Calculated properties

| compound | symmetry | theory | result |
|---|---|---|---|
| NaSrVF6 | P212121 | r2SCAN+U | formation enthalpy -3.53 eV per atom |
| CaPdSi | P21/c | isotropic Eliashberg theory in r2SCAN | isotropic Migdal–Eliashberg critical temperature 1.3 K |